Computed values

At the r2SCAN+U level, TlU2O6 in Imma, No. 74 shows a maximum local spin magnetic moment μ_spin within a sphere of 0.91 μB, an avg. spin splitting (VBM − 1 eV to VBM) of 0.005 eV, an average spin splitting within 1 eV above the conduction band minimum of 0.014 eV and an energy of the lowest competing magnetic order relative to the lowest altermagnetic order of 0.1 meV per magnetic atom.